Compound & Space group & Case & Theory & Remark & Result & observed \\
\hline
NbAl & P2₁/m & - & rev-vdW-DF2 & - & density of states within about 0.2 eV of the Fermi level 0.569 states/eV per atom; mean Fermi velocity 3.930 10⁵ m/s & - \\
LaIrGa₃ & I4mm & - & MACE-MPA-0 (machine-learned potential) & - & lowest optical phonon at the zone centre (negative if imaginary) 67.03 cm⁻¹ & - \\
CrB₃ & R-3m & lattice fixed to that of ReB₃ & PBEsol & without LO-TO splitting & highest zone-center phonon 933 cm⁻¹ & - \\
MgGa2Se2STe & P1 & - & r2SCAN & - & mean distance from S to its 3 nearest neighbours 2.360 Å & - \\
PdNiAgIn₂ & P3m1 & at 12 GPa & r2SCAN & - & change in volume -8.329 % & - \\
VMo₇ & P4/mmm & - & PBEsol & - & phonon-limited resistivity at 300 K 6 μΩ cm & - \\
Ga₂BN₂P & Imm2 & - & N12 & - & theoretical smallest direct gap 1.536 eV & - \\
Na₂LaO₆I & R-3 & - & r2SCAN & - & lowest optical phonon at the zone centre (negative if imaginary) 112.6 cm⁻¹; mean electronic relative permittivity 3.392; long-wavelength refractive index (mean over directions) 1.842; birefringence (extraordinary less ordinary index) -0.006 & - \\
Ti₃Ta₃Al₂C₄ & P3m1 & - & PBEsol & - & bulk modulus 201 GPa & - \\
ordered Sn₀.₆Ge₀.₂Si₀.₂ & R3m & shear strain of +5.4% between the [1-100] and [0001] directions & HISS & - & theoretical band gap 0.2 eV & - \\
CdSn₃Te₄ & P4/mmm & - & LDA & - & lowest optical phonon at the zone centre (negative if imaginary) 23.58 cm⁻¹ & - \\
CuAuSn & R-3m & - & r2SCAN & - & formation energy 0.0 eV per atom & - \\
cotunnite HfO₂ & - & - & HISS & - & theoretical smallest direct gap 5.854 eV & HfO2 (phase not stated): smallest direct gap 5.9 eV \\
CdZrO₃ & Pnma & - & LDA & doubtful & hole mass (harmonic mean over directions) 4.348 m_e & - \\
NiAs-type PtSn & P63/mmc & +1.5% biaxial strain in the (0001) plane & HSE06 & - & lowest optical phonon at the zone centre (negative if imaginary) 68.80 cm⁻¹ & - \\
TaZn₃ & P-6m2 & - & r2SCAN & - & volume 15 Å³ per atom & - \\
MgSc2O4 & R3m & - & HSE06 & - & theoretical band gap 5.9 eV & - \\
CaMnCr₄Se₈ & F-43m & +0.5% strain applied along the [111] axis & PET-OMat-S (machine-learned potential) & without LO-TO splitting & highest zone-center phonon 270 cm⁻¹ & - \\
SrMg₃Cd₂ & P6/mmm & - & r2SCAN & - & formation energy -0.2 eV per atom & - \\
HgGeF₆ & R-3 & - & HSE06 & - & theoretical smallest direct gap 4.896 eV & - \\
Ta₂RhCu & P4/mmm & - & PET-OMat-S (machine-learned potential) & - & volume 16 Å³ per atom & - \\
Hf₂TaSe₄Te₂ & P3m1 & +1% strain along the [1-100] axis, no transverse cell relaxation & rVV10 & - & lowest optical phonon at the zone centre (negative if imaginary) 17.33 cm⁻¹ & - \\
Mg₅ZnO₆ & P-4m2 & at 3 GPa & PBEsol+D3(BJ) & - & volume 14 Å³ per atom & - \\
LuWO4 & P2/c & +0.8% biaxial strain in the (010) plane & r2SCAN & - & density of states within about 0.4 eV of the Fermi level 0.400 states/eV per atom; energy relative to the unstrained cell 1.393 meV/atom; mean in-plane stress, positive in tension 2.313 GPa & - \\